Calculations on neutral antisite tungsten on the niobium sublattice (WNb) in WNbS2Se2 (No. 187) (vs. pure elements, 24 atoms/cell) with DFT-PBEsol (remark: doubtful: it includes the strain energy of another functional's geometry) yield a formation enthalpy of 0.64 eV.

With DFT (r2SCAN), we obtain for a neutral hydrogen interstitial defect (H_i) in ZrN (No. 194) (36-atom supercell, Zr-rich conditions) (remark: doubtful: it includes the strain energy of another functional's geometry) a formation enthalpy of 0.50 eV.